Calculations on CoAu3 intermetallic (space group I4/mmm) with EAM (force field) (remark: not the ground state) yield a wavenumber of the lowest-lying optical phonon at the Brillouin zone centre (negative if imaginary) of 84.85 cm-1.
With HSE06, we obtain for Ni2AuCuIn2 (space group P-6m2) a wavenumber of the lowest-lying optical phonon at the Brillouin zone centre (negative if imaginary) of -59.35 cm-1.
With r2SCAN+D3(BJ), we obtain for C26H10F4S4 (space group P2_1/c) (at 2 GPa) a wavenumber of the lowest-lying optical phonon at the Brillouin zone centre (negative if imaginary) of 25.55 cm-1.
With MACE-MPA-0 (machine-learned potential), we obtain for BaTiAs2O8 (space group P-3) a wavenumber of the lowest-lying optical phonon at the Brillouin zone centre (negative if imaginary) of 47.55 cm-1.
Calculations on Sn2Pb3STe4 (space group C2/m) with SevenNet-l3i5 (machine-learned potential) yield a wavenumber of the lowest-lying optical phonon at the Brillouin zone centre (negative if imaginary) of -42.87 cm-1.
With MACE-MPA-0 (machine-learned potential), we obtain for WMnFeGa (space group F-43m) a wavenumber of the lowest-lying optical phonon at the Brillouin zone centre (negative if imaginary) of 158.3 cm-1.
Calculations on ZrPb2 intermetallic (space group Fddd) with SevenNet-l3i5 (machine-learned potential) yield a wavenumber of the lowest-lying optical phonon at the Brillouin zone centre (negative if imaginary) of 33.78 cm-1.
With PBEsol, we obtain for potassium lead hafnium selenide (K2PbHfSe4) (space group P2/m) a wavenumber of the lowest-lying optical phonon at the Brillouin zone centre (negative if imaginary) of 42.02 cm-1.
Calculations on Nb6MoOs (space group Pmmm) with MACE-MPA-0 (machine-learned potential) yield a wavenumber of the lowest-lying optical phonon at the Brillouin zone centre (negative if imaginary) of 104.8 cm-1.
With SevenNet-l3i5 (machine-learned potential), we obtain for V3W2C2N3 (space group R3m) a wavenumber of the lowest-lying optical phonon at the Brillouin zone centre (negative if imaginary) of -244.6 cm-1.
Calculations on V10Si6C (space group P-31m) with PET-MAD-S 1.6 (machine-learned potential) yield a wavenumber of the lowest-lying optical phonon at the Brillouin zone centre (negative if imaginary) of 153.5 cm-1.
Calculations on TaRu4Au intermetallic (space group F-43m) with HSE06 yield a wavenumber of the lowest-lying optical phonon at the Brillouin zone centre (negative if imaginary) of -73.02 cm-1.
With PBEsol, we obtain for TiAu4 (space group C2/m) a wavenumber of the lowest-lying optical phonon at the Brillouin zone centre (negative if imaginary) of 73.36 cm-1.
With PET-OMat-S (machine-learned potential), we obtain for Pt5O8 (space group F-43m) a wavenumber of the lowest-lying optical phonon at the Brillouin zone centre (negative if imaginary) of -42.36 cm-1.
With MACE-MPA-0 (machine-learned potential), we obtain for NaAlSe2 (space group I-42d) a wavenumber of the lowest-lying optical phonon at the Brillouin zone centre (negative if imaginary) of 58.48 cm-1.
Calculations on Mg2ZrSiO6 (space group R3) with MACE-MPA-0 (machine-learned potential) yield a wavenumber of the lowest-lying optical phonon at the Brillouin zone centre (negative if imaginary) of 197.8 cm-1.